Calculated properties

| compound | symmetry | theory | result |
|---|---|---|---|
| Na3CrSiO4(CO3) | P21/m, no. 11 | r2SCAN+U | electrons per atom (filled shells, Cr 3d) 4.1; band centre from the valence band top (filled shells, Cr 3d) -2.06 eV; electrons per atom (filled shells, Si 3p) 0.9; band centre from the valence band top (filled shells, Si 3p) -4.48 eV; electrons per atom (filled shells, C 2p) 1.4; band centre from the valence band top (filled shells, C 2p) -7.30 eV |
| MgIr6P4 | P-6m2, no. 187 | r2SCAN meta-GGA | electrons per atom (filled shells, Ir 5d) 7.9; band centre from the Fermi level (filled shells, Ir 5d) -3.96 eV; electrons per atom (filled shells, P 3p) 3.5; band centre from the Fermi level (filled shells, P 3p) -6.43 eV |
| In4SnBr6 | P4/mnc, no. 128 | r2SCAN+rVV10 | electrons per atom (filled shells, Br 4p) 5.3; band centre from the valence band top (filled shells, Br 4p) -2.68 eV |
| Cu4Au4Ge | I4/mmm, no. 139 | r2SCAN meta-GGA | electrons per atom (filled shells, Cu 3d) 9.8; band centre from the Fermi level (filled shells, Cu 3d) -2.59 eV; electrons per atom (filled shells, Au 5d) 9.7; band centre from the Fermi level (filled shells, Au 5d) -4.92 eV; electrons per atom (filled shells, Ge 4s) 1.7; band centre from the Fermi level (filled shells, Ge 4s) -8.48 eV |
| GaSiSe | R-3m | r2SCAN+rVV10 | electrons per atom (filled shells, Ga 4s) 1.1; band centre from the valence band top (filled shells, Ga 4s) -7.21 eV; electrons per atom (filled shells, Ga 4p) 1.8; electrons per atom (filled shells, Si 3p) 2.9; band centre from the valence band top (filled shells, Si 3p) -3.60 eV; electrons per atom (filled shells, Se 4p) 4.4 |
| BaZn(CO3)2 | R-3 | r2SCAN meta-GGA | electrons per atom (filled shells, Ba 5p) 6.0; band centre from the valence band top (filled shells, Ba 5p) -10.48 eV; electrons per atom (filled shells, Zn 3d) 10; band centre from the valence band top (filled shells, Zn 3d) -3.91 eV; electrons per atom (filled shells, C 2p) 1.4; band centre from the valence band top (filled shells, C 2p) -5.96 eV |
| NaCrPu2N4 | Cmcm, no. 63 | r2SCAN meta-GGA | electrons per atom (filled shells, Cr 3d) 4.3; band centre from the Fermi level (filled shells, Cr 3d) -3.28 eV; electrons per atom (filled shells, Pu 6d) 1.7; band centre from the Fermi level (filled shells, Pu 6d) -3.70 eV; electrons per atom (filled shells, Pu 5f) 5.1; band centre from the Fermi level (filled shells, Pu 5f) -1.41 eV |
| CsLaTiS4 | P21/m, no. 11 | r2SCAN+rVV10 | electrons per atom (filled shells, S 3p) 4.7; band centre from the valence band top (filled shells, S 3p) -1.50 eV |
| Sr5Al4 | C2/m, no. 12 | r2SCAN meta-GGA | electrons per atom (filled shells, Al 3p) 3.0; band centre from the Fermi level (filled shells, Al 3p) -1.24 eV |
| MgCo4In | F-43m, no. 216 | r2SCAN meta-GGA | electrons per atom (filled shells, Co 3d) 7.8; band centre from the Fermi level (filled shells, Co 3d) -2.84 eV; electrons per atom (filled shells, In 5s) 1.4; band centre from the Fermi level (filled shells, In 5s) -6.71 eV; electrons per atom (filled shells, In 5p) 3.0; band centre from the Fermi level (filled shells, In 5p) -3.77 eV |
| Ca5ScAu6 | Cmmm, no. 65 | r2SCAN meta-GGA | electrons per atom (filled shells, Sc 3d) 2.0; band centre from the Fermi level (filled shells, Sc 3d) -2.15 eV; electrons per atom (filled shells, Au 5d) 9.8; band centre from the Fermi level (filled shells, Au 5d) -4.79 eV |
| NbW3Mo2 | Imma, no. 74 | r2SCAN meta-GGA | electrons per atom (filled shells, Nb 4d) 4.2; band centre from the Fermi level (filled shells, Nb 4d) -2.57 eV; electrons per atom (filled shells, W 5d) 4.9; band centre from the Fermi level (filled shells, W 5d) -2.92 eV; electrons per atom (filled shells, Mo 4d) 5.2; band centre from the Fermi level (filled shells, Mo 4d) -2.71 eV |
| V2GaAl2 | C2/c, no. 15 | r2SCAN meta-GGA | electrons per atom (filled shells, Al 3p) 2.3; band centre from the Fermi level (filled shells, Al 3p) -3.90 eV |
| CdCoFeF6 | P42nm, no. 102 | r2SCAN+U | electrons per atom (filled shells, F 2p) 5.8; band centre from the valence band top (filled shells, F 2p) -5.18 eV |
| Ta3V2Ge3 | P63/mcm, no. 193 | r2SCAN meta-GGA | electrons per atom (filled shells, Ge 4p) 3.0; band centre from the Fermi level (filled shells, Ge 4p) -4.09 eV |
| BaNi2Sn2 | C2/m | r2SCAN meta-GGA | electrons per atom (filled shells, Sn 5p) 3.2; band centre from the Fermi level (filled shells, Sn 5p) -2.59 eV |